Calculated properties

- TaNbC2 (P4/mmm): GGA-PBE bulk modulus 313 GPa
- PtCu2Al2 (C2/m): EAM (force field) bulk modulus 122 GPa